Crystal & Space group & Case & Functional & Remark & Result \\
\hline
monoclinic Ag2 Cd1 S2 Se2 Sn1 & C2 & (100) face & r²SCAN+rVV10 & - & IP 5.44 eV \\
orthorhombic copper silver sulfide (AgCuS) & Cmcm & neutral vacant Cu site & r2SCAN & - & net moment change per monovacancy (ΔM_vac) 0.00 Bohr magnetons \\
orthorhombic Al1 As1 Se3 & Cmc2_1 & - & r²SCAN+rVV10 & - & ΔEf -0.52 eV atom⁻¹ \\
orthorhombic Fe6GaAl5 intermetallic & Cmmm & (100) face & r2SCAN & - & electron work function 4.53 eV \\
triclinic iron oxide Fe32O35 & P1 & - & r²SCAN+U & - & cell volume per atom 10.5 A^3/atom \\
tetragonal YSc5Pd6 intermetallic & P4/mmm & - & r2SCAN & - & cell volume per atom 18.4 A^3/atom \\
cubic Li1 Ne63 & Fm-3m & - & r2SCAN & - & density 1.71 g cm⁻³; decomposition energy ΔEd (compound minus competing phases) 31 meV atom⁻¹; crystal binding energy relative to isolated atoms 0.03 eV atom⁻¹ \\
Sr23BeHf4O32 & Cmmm & - & r2SCAN & - & density 5.24 g cm⁻³; decomposition energy ΔEd (compound minus competing phases) 91 meV atom⁻¹; crystal binding energy relative to isolated atoms 5.80 eV atom⁻¹ \\
tetragonal silver cadmium aluminum telluride AgCd2AlTe4 & I-4 & - & r²SCAN+rVV10 & - & cell volume per atom 32.4 A^3/atom \\
monoclinic strontium zinc arsenide Sr5Zn6As8 & C2/m & - & r2SCAN & - & net magnetic moment μ 0.00 Bohr magnetons per atom \\
antiperovskite La3AlN & Pm-3m & - & PBEsol & - & bulk modulus B 72 GPa \\
tetragonal Ge1 Se1 Ti1 & P4/nmm & - & r2SCAN & - & shear modulus of elasticity 76 GPa; Young's modulus (Y) 186 GPa \\
tetragonal Be15 Cu8 Ga8 Mg1 Te32 & P-4 & - & HSEsol & - & ΔEf -0.45 eV atom⁻¹ \\
α-Bi2O2(SeO3) & - & - & HSE06 & - & calculated direct gap Eg^dir 4.23 eV; calculated band gap including spin-orbit coupling 3.72 eV \\
cubic magnesium zinc oxide Mg3ZnO4 & P-43m & - & HSE06 & - & calculated energy band gap 4.45 eV \\
monoclinic sodium silver vanadium fluoride NaAg11V12F72 & C2/m & - & r2SCAN & - & net magnetic moment μ 0.00 Bohr magnetons per atom \\
orthorhombic vanadium iridium boride V2IrB2 & Pnnm & (221) face & r2SCAN & - & surface energy per unit area 2.83 J m⁻² \\
rhombohedral Cl1 Sb1 Sr2 & R-3m & (0001) face & r2SCAN & may be polar & surface energy per unit area 0.55 J m⁻² \\
triclinic Ca2 Ga2 S3 Se2 & P1 & (2-12) face & r2SCAN & perhaps lowered by a distortion & surface energy per unit area 0.38 J m⁻² \\
rhombohedral Ga3 N1 O3 & R-3m & (10-10) face & r2SCAN & may be polar & surface energy per unit area 2.34 J m⁻² \\
hexagonal cadmium titanium nitride CdTi4N3 & P6_3/mmc & (10-10) face & LDA & - & electron work function 3.74 eV \\
tetragonal HoZrPt6 intermetallic & P4/mmm & - & r2SCAN & 4f moments left out & net magnetic moment μ 0.00 Bohr magnetons per atom \\
rhombohedral Th3Rh7Be2 intermetallic & R-3m & - & r2SCAN & - & cell volume per atom 16.6 A^3/atom \\
orthorhombic hafnium carbodiimide (Hf(CN2)2) & Pbcn & - & r²SCAN+rVV10 & - & ε_STH − ε_VBM 0.92 eV; EST (hole) 0.29 eV \\
tetragonal copper magnesium oxide Cu2MgO4 & I4_1/a & - & r2SCAN & - & bulk modulus B 145 GPa \\
CeTa2Ru3 & P4/mmm & (001) surface & r2SCAN & on (001), O next to Ce, H to Ce and Ru & H2O dissociation barrier relative to the adsorbed molecule at the r2SCAN level 0.10 eV; r²SCAN co-adsorption energy of adjacent H2O fragments -2.09 eV; r²SCAN transition state energy for dissociative chemisorption of H2O -0.676 eV \\
BaGa4O7 & C2/c & - & HSE06 & - & net magnetic moment μ 0.00 Bohr magnetons per atom \\
orthorhombic mercury zinc telluride HgZn2Te3 & Cmc2_1 & - & HSE06 & - & calculated direct gap Eg^dir 1.47 eV; calculated band gap including spin-orbit coupling 1.16 eV \\
rhombohedral Y4Pt3 intermetallic & R-3 & - & r2SCAN & - & cell volume per atom 23.4 A^3/atom \\
tetragonal Lu2Cu2Sn intermetallic & P4/mbm & (111) face & r2SCAN & - & surface energy per unit area 1.34 J m⁻² \\
BaCu2Zn3 & P6/mmm & (10-10) surface & r²SCAN+rVV10 & - & surface energy per unit area 0.90 J m⁻² \\
triclinic As2 Cd1 Ge1 K1 & P-1 & - & r²SCAN+rVV10 & - & bulk modulus B 29 GPa \\